Q: What does r2SCAN+rVV10 give for Cm$_{2}$GeCl$_{2}$ in P$\bar{3}$m1?
A: The band center ε_4p − E$_{VBM}$ of occupied Ge states is -1.12 eV, the number of electrons in occupied 3p states per Cl atom is 5.3 and the band center ε_3p − E$_{VBM}$ of occupied Cl states is -5.07 eV.

Q: What does r2SCAN+rVV10 give for BaCuScTeSe2 in Cmcm?
A: The band center ε_5s − E$_{VBM}$ of occupied Te states is -11.47 eV, the number of electrons in occupied 5p states per Te atom is 4.9, the band center ε_5p − E$_{VBM}$ of occupied Te states is -3.08 eV, the number of electrons in occupied 4p states per Se atom is 5.0 and the band center ε_4p − E$_{VBM}$ of occupied Se states is -3.12 eV.